With HSE06@PBE, we obtain for a two-dimensional (2D) nanosheet of BiSbSe3 an IP of 5.81 eV.

With r2SCAN0, we obtain for Ag5Se2Cl [C2/m] (+2.4% biaxial strain in the (001) plane) a calculated lowest direct bandgap of 3.094 eV.

With PET-MAD-S 1.6 (machine-learned potential), we obtain for In6AlAs6P [R3m] (biaxial ε∥ = -1%, (0001) plane) a strain energy per atom of 2.096 meV atom⁻¹ and an average in-plane normal stress (+ tensile, − compressive) of -1.248 GPa.

Calculations on Ti2VNi3 [R-3m] with DFT (PBEsol) yield a calculated electronic band gap of 0.00 eV.

Calculations on NbSn3Se6Te2 [P3m1] with optPBE-vdW yield a density of states N(E) averaged over approximately EF ± 0.4 eV of 0.647 states/eV per atom.

Calculations on Y4HfRh5 [P4/mmm] with TASK yield a density of states N(E) averaged over approximately EF ± 0.2 eV of 0.423 states/eV per atom.

With rMGGAC, we obtain for Y2CN2O2 [P-3m1] a calculated lowest direct bandgap of 4.771 eV.

Calculations on SiGe [I-4m2] with r2SCAN meta-GGA yield an E_form of 0.45 eV/atom.